First-principles data

- bare Si(100), with buckled dimers (p(2×2)), C atom (in CH3; bonded to 3 H, and to Si of the surface) of reacted AlMe3 (split into C2H6Al (on Si) and CH3 (on Si)), coverage 0.85 per nm²: r2SCAN ΔSCF on r2SCAN+rVV10 geometries (remark: its lab check passed, but had no case like this; other products may be lower) C 1s binding energy (referenced to the vacuum level of the adsorbate-free surface, calibrated to one measured line) 288.92 eV
- amorphous SiO2 with 4.1 Si-CH3 per nm², C atom (in a molecule with no bond to the surface; bonded to 3 H and N; one of 6 alike) of intact adsorbed ZrCp(NMe2)3, coverage 0.69 per nm²: PBEsol ΔSCF on r2SCAN+rVV10 geometries (remark: its lab check passed, but had no case like this; one small patch, and a learned potential made the glass) C 1s binding energy (referenced to the vacuum level of the adsorbate-free surface, calibrated to one measured line) 289.86 eV
- clean Ru(0001), C atom (bonded to 3 C and Ru; one of 2 alike) of intact adsorbed Ru(EtCp)2, coverage 0.99 per nm²: RPBE ΔSCF on r2SCAN+rVV10 geometries (remark: its lab check passed, but had no case like this; at best metastable, as a reacted form is lower; the hole is probably overscreened in this small cell; a charge-transfer final state, so the main line may lie higher) Fermi-referenced C 1s XPS binding energy calibrated to a single measured peak 285.30 eV
- aminated monoclinic HfO2(001), with 3.8 bridging NH2 and 3.8 bridging OH per nm², C atom (in C5H7O2; bonded to 3 H and C; one of 2 alike) of reacted acetylacetone (enol) (split into C5H7O2 (on Hf) and H (on N)), coverage 0.95 per nm²: r2SCAN ΔSCF on r2SCAN+rVV10 geometries (remark: its lab check passed, but had no case like this; the surface is metastable, as it has a lower form; other products may be lower) C 1s binding energy (referenced to the vacuum level of the adsorbate-free surface, calibrated to one measured line) 290.03 eV
- O(2×1)/Mo(110) with threefold-hollow adsorption at θ_O = 0.5, C atom (bonded to F and 2 C; one of 2 alike) of intact adsorbed hexafluorobutadiene, coverage 0.89 per nm²: RPBE ΔSCF on r2SCAN+rVV10 geometries (remark: its lab check passed, but had no case like this; a bond of the surface opens) Fermi-referenced C 1s XPS binding energy calibrated to a single measured peak 286.14 eV
- hydroxylated α-Al2O3(0001) surface with 15.3 bridging OH groups per nm², C atom (in C9H21O3Ti; bonded to H, O and 2 C; one of 3 alike) of the adsorbed product of the step O-H* + Ti(OiPr)4 → O-Ti(OiPr)3* + iPrOH, coverage 0.73 per nm²: PBEsol ΔSCF on r2SCAN+rVV10 geometries (remark: its lab check passed, but had no case like this; the product may have lower forms) C 1s binding energy (referenced to the vacuum level of the adsorbate-free surface, calibrated to one measured line) 290.35 eV